Task: estimate the DFT-LDA result for a sheet of monoclinic ZrSn₂S₅Se (space group #8) (2 layers).
Answer: ionization potential 6.28 eV

Task: estimate the r²SCAN+D3(BJ) result for orthorhombic RbLiBr₂(100) (space group #71) (8.5 Å film).
Answer: ionization potential 6.21 eV